Compound & Space group & Theory & Result \\
\hline
C17H13FN2OS & P-1 & r2SCAN+rVV10 & S quadrupolar coupling constant C_Q (absolute value) 33.2 MHz; S NQR frequency ν_NQR (highest line) 18.2 MHz; EFG V_zz (F) 27.3 ×10²¹ V/m²; EFG asymmetry (F) 0.17 \\
Cu3 Ni1 Si4 Zr2 & P-4m2 & DFT (r2SCAN) & Ni quadrupolar coupling constant C_Q (absolute value) 1.20 MHz; Ni NQR frequency ν_NQR (highest line) 0.602 MHz \\
Ca2Pt3Al & R-3m & DFT (r2SCAN) & Al quadrupolar coupling constant C_Q (absolute value) 8.28 MHz; Al NQR frequency ν_NQR (highest line) 2.48 MHz \\
beta-NH4LiSO4 & Pna2_1 & DFT (r2SCAN) & N quadrupolar coupling constant C_Q (absolute value) 0.375 MHz; N NQR frequency ν_NQR (highest line) 0.374 MHz; EFG V_zz (S) -0.54 ×10²¹ V/m²; EFG asymmetry (S) 0.67; S quadrupolar coupling constant C_Q (absolute value) 0.908 MHz; S NQR frequency ν_NQR (highest line) 0.486 MHz \\
H4 Li1 Ta1 & P4/mmm & DFT (r2SCAN) & Ta quadrupolar coupling constant C_Q (absolute value) 541 MHz; Ta NQR frequency ν_NQR (highest line) 116 MHz; EFG V_zz (H) -0.50 ×10²¹ V/m²; EFG asymmetry (H) 0.70; H quadrupolar coupling constant C_Q (absolute value) 0.035 MHz; H NQR frequency ν_NQR (highest line) 0.032 MHz \\
Hf2Nb2Al3 & P6/mmm & DFT (r2SCAN) & Nb quadrupolar coupling constant C_Q (absolute value) 61.2 MHz; Nb NQR frequency ν_NQR (highest line) 10.2 MHz; EFG V_zz (Al) -1.21 ×10²¹ V/m²; EFG asymmetry (Al) 0.38; Al quadrupolar coupling constant C_Q (absolute value) 4.28 MHz; Al NQR frequency ν_NQR (highest line) 1.25 MHz \\
Sc2Cu2Sb & P4/mbm & DFT (r2SCAN) & Cu quadrupolar coupling constant C_Q (absolute value) 16.4 MHz; Cu NQR frequency ν_NQR (highest line) 8.25 MHz; EFG V_zz (Sb) -13.1 ×10²¹ V/m²; EFG asymmetry (Sb) 0.00; Sb quadrupolar coupling constant C_Q (absolute value) 172 MHz; Sb NQR frequency ν_NQR (highest line) 51.5 MHz \\
Cu2 Ga1 Mg1 S4 & I-42m & DFT (r2SCAN) & Mg quadrupolar coupling constant C_Q (absolute value) 1.75 MHz; Mg NQR frequency ν_NQR (highest line) 0.524 MHz; EFG V_zz (Ga) -1.09 ×10²¹ V/m²; EFG asymmetry (Ga) 0.00; Ga quadrupolar coupling constant C_Q (absolute value) 4.52 MHz; Ga NQR frequency ν_NQR (highest line) 2.26 MHz \\